First-principles data

MoCrC (P21/c) by r2SCAN => elongation of the equilibrium crystal shape 1.13, equilibrium crystal shape (ECS) flatness 1.005, area fraction of the dominant facet family in the Wulff shape 25 %, area-weighted mean surface energy from the Wulff construction 2.57 J/m2, E_form (5 nm NP) 0.199 eV/atom, Wulff crystal sphericity 0.93
Sc3RhC4 (C2/m, monoclinic) by r2SCAN => elongation of the equilibrium crystal shape 1.02, equilibrium crystal shape (ECS) flatness 1.26, area fraction of the dominant facet family in the Wulff shape 43 %, area-weighted mean surface energy from the Wulff construction 1.641 J/m2, E_form (5 nm NP) -0.457 eV/atom, Wulff crystal sphericity 0.88
K2VS2F (P-3m1, trigonal) by r2SCAN => elongation of the equilibrium crystal shape 1.066, equilibrium crystal shape (ECS) flatness 1, area-weighted mean surface energy from the Wulff construction 0.30 J/m2, E_form (5 nm NP) -1.804 eV/atom
BaSiO3 (P21/c) by r2SCAN+rVV10 => elongation of the equilibrium crystal shape 1.1, equilibrium crystal shape (ECS) flatness 1.037, area fraction of the dominant facet family in the Wulff shape 31 %, area-weighted mean surface energy from the Wulff construction 0.88 J/m2, E_form (5 nm NP) -3.159 eV/atom, Wulff crystal sphericity 0.91
V2O(PO4) (I41/amd) by r2SCAN => elongation of the equilibrium crystal shape 1, equilibrium crystal shape (ECS) flatness 1.09, area-weighted mean surface energy from the Wulff construction 1.30 J/m2, E_form (5 nm NP) -2.424 eV/atom, Wulff crystal sphericity 0.93, area fraction of {001} facets in the Wulff shape 16.6 %
Rb5YO4 (Pmmn) by r2SCAN => elongation of the equilibrium crystal shape 1, equilibrium crystal shape (ECS) flatness 1.49, area fraction of the dominant facet family in the Wulff shape 43 %, area-weighted mean surface energy from the Wulff construction 0.31 J/m2, E_form (5 nm NP) -1.742 eV/atom, Wulff crystal sphericity 0.88
Nb3Si (I-4) by r2SCAN => elongation of the equilibrium crystal shape 1.02, equilibrium crystal shape (ECS) flatness 1, area fraction of the dominant facet family in the Wulff shape 16 %, area-weighted mean surface energy from the Wulff construction 2.42 J/m2, E_form (5 nm NP) -0.129 eV/atom, Wulff crystal sphericity 0.98
V2Co21B6 (Fm-3m) by r2SCAN => elongation of the equilibrium crystal shape 1, equilibrium crystal shape (ECS) flatness 1, area-weighted mean surface energy from the Wulff construction 2.778 J/m2, E_form (5 nm NP) 0.036 eV/atom, Wulff crystal sphericity 0.98
Sc4S3 (Cmmm, orthorhombic) by r2SCAN => elongation of the equilibrium crystal shape 1.08, equilibrium crystal shape (ECS) flatness 1.006, area fraction of the dominant facet family in the Wulff shape 68 %, area-weighted mean surface energy from the Wulff construction 0.74 J/m2, E_form (5 nm NP) -1.679 eV/atom, Wulff crystal sphericity 0.81
CoCr2Se4 (C2/m, monoclinic) by r2SCAN+rVV10 => elongation of the equilibrium crystal shape 1.12, equilibrium crystal shape (ECS) flatness 1.23, area fraction of the dominant facet family in the Wulff shape 38 %, area-weighted mean surface energy from the Wulff construction 0.76 J/m2, E_form (5 nm NP) -0.561 eV/atom, Wulff crystal sphericity 0.876
Sc2Si2O7 (P21/c, monoclinic) by r2SCAN+rVV10 (remark: with most of the surface rearranged) => elongation of the equilibrium crystal shape 1.11, equilibrium crystal shape (ECS) flatness 1.15, area fraction of the dominant facet family in the Wulff shape 24 %, area-weighted mean surface energy from the Wulff construction 1.351 J/m2, E_form (5 nm NP) -3.298 eV/atom, Wulff crystal sphericity 0.92
CrRh7 (Fm-3m, cubic) by r2SCAN => elongation of the equilibrium crystal shape 1, equilibrium crystal shape (ECS) flatness 1, area fraction of the dominant facet family in the Wulff shape 59 %, area-weighted mean surface energy from the Wulff construction 2.362 J/m2, E_form (5 nm NP) 0.167 eV/atom, Wulff crystal sphericity 0.94
Li3CuO3 (P42/mnm) by r2SCAN+U => elongation of the equilibrium crystal shape 1, equilibrium crystal shape (ECS) flatness 1.82, area fraction of the dominant facet family in the Wulff shape 59 %, area-weighted mean surface energy from the Wulff construction 0.86 J/m2, E_form (5 nm NP) -1.567 eV/atom
RbGaO2 (Pbca, orthorhombic) by r2SCAN => elongation of the equilibrium crystal shape 1.05, equilibrium crystal shape (ECS) flatness 1.09, area fraction of the dominant facet family in the Wulff shape 44 %, area-weighted mean surface energy from the Wulff construction 0.895 J/m2, E_form (5 nm NP) -1.893 eV/atom, Wulff crystal sphericity 0.90
ZrGe2O6 (P-31m, trigonal) by r2SCAN => elongation of the equilibrium crystal shape 1, equilibrium crystal shape (ECS) flatness 1.092, area fraction of the dominant facet family in the Wulff shape 68 %, area-weighted mean surface energy from the Wulff construction 1.30 J/m2, E_form (5 nm NP) -2.330 eV/atom, Wulff crystal sphericity 0.94
Cu2HgSnTe3S (Cm, monoclinic) by r2SCAN+rVV10 => elongation of the equilibrium crystal shape 1.02, equilibrium crystal shape (ECS) flatness 1.073, area fraction of the dominant facet family in the Wulff shape 15 %, area-weighted mean surface energy from the Wulff construction 0.46 J/m2, E_form (5 nm NP) -0.104 eV/atom, Wulff crystal sphericity 0.96